Formula  Symmetry  Case  Method  Remark  E_surf [J/m2]
Ca3AgIn2  P4/mmm  (110) slab, 13.1 Å film  vdW-DF3-opt2  doubtful: it includes the strain energy of another functional's geometry  0.74
K2NiCl4  I4/mmm  (001) slab, 15.0 Å film  r²SCAN  -  0.12